Simulation summary

| Crystal | Symmetry | Case | Method | Remark | Result |
|---|---|---|---|---|---|
| Hf3TiRh4P4 | P-43m | - | HSE06 | - | calculated Eg (direct) 1.891 eV |
| Hf2N2S | Immm | -1.2% uniaxial strain along [010] | PBEsol | - | maximum first-shell Hf–neighbour separation r_max 2.120 Å; mean transverse strain ε_trans 0.366 % |
| VCoGe | P6₃/mmc, no. 194 | - | vdW-DF3-opt1 | - | volume 12 Å^3/atom |
| ordered H₂Mg₀.₅Cd₀.₅O₂ | P1, no. 1 | - | r2SCAN | - | electron effective mass 0.38 m_e |
| Ta₂Nb₂Pt | Cm, no. 8 | - | PBEsol | - | volume 17 Å^3/atom |
| half-Heusler HfPtGe | F-43m | +2.4% uniaxial strain along [001] | HSE06 | - | volume 19 Å^3/atom |
| Pt₃S₄Se₂ | C2/m, no. 12 | - | rVV10 | - | ΔEf -0.4 eV per atom |
| antiperovskite Ca₃SnO | - | +2.25% biaxial strain in the (110) plane, other dimensions held | HSE06 | - | calculated band gap Eg 0.4 eV |
| La₃Ga₂ | I4/mmm, no. 139 | +1.5% biaxial strain in the (001) plane | HSEsol | - | lowest optical phonon frequency at Γ (imaginary shown as negative) 41.81 cm-1 |
| MoAlN₂ | P3m1, no. 156 | - | HSE06 | - | calculated band gap Eg 0.0 eV |
| antiperovskite Cr₃PtN | - | - | SevenNet-0 (machine-learned potential) | not the ground state | ΔEf -0.4 eV per atom |
| BeZnTeSe | Cc, no. 9 | - | LDA | - | ΔEf -0.5 eV per atom |
| Rh2CuAl | P4mm | - | HSE06 | - | lowest optical phonon frequency at Γ (imaginary shown as negative) 143.1 cm-1 |
| TaPd₂ | Immm, no. 71 | +3.6% biaxial strain in the (001) plane, other dimensions held | optPBE-vdW | doubtful: the average over energy may be far from the value at the Fermi level itself, and can even change the other way | mean density of states in a window of roughly ±0.2 eV centred on EF 0.663 states/eV per atom |
| CuNiO₂ | C2/m, no. 12 | - | LDA | - | mean density of states in a window of roughly ±0.4 eV centred on EF 0.547 states/eV per atom; spin polarization around the Fermi energy 25.02 %; largest on-site spin moment 0.836 Bohr magnetons |
| half-Heusler ZrPdSn | - | +2% biaxial strain in the (111) plane | PBEsol | without LO-TO splitting | ω_max(Γ) 200 cm-1 |
| KIn₂Cu₃P₂ | R3̄m, no. 166 | on the lattice of KNa2Cu3P2 | PET-OMAD-S (machine-learned potential) | without LO-TO splitting | ω_max(Γ) 352 cm-1 |
| NbAuLi | Cmme, no. 67 | - | SevenNet-0 (machine-learned potential) | doubtful: it relaxed to a cell whose proportions differ from the given one's by over 8% | volume 18 Å^3/atom |
| CdMnSn | P4/nmm | - | TASK | not the ground state | calculated band gap Eg 0.0 eV |
| Hf₂TaIrO₈ | Cmm2, no. 35 | - | PBEsol | - | calculated Eg (direct) 0.817 eV |
| Cd3PbSe4 | R3m | - | DD-r²SCANH | - | calculated Eg (direct) 2.210 eV |
| LiCu₃O₂ | P2, no. 3 | - | PBEsol | doubtful | average high-frequency dielectric constant 7.444; long-wavelength index of refraction (isotropic average) 2.728 |
| Mn₂RuAl₃ | P4/mmm, no. 123 | - | HSE06 | - | net magnetic moment μ 1.3 Bohr magnetons per atom |
| BeCdSeTe | Pmm2, no. 25 | - | PET-MAD-S 1.6 (machine-learned potential) | without LO-TO splitting | ω_max(Γ) 461 cm-1 |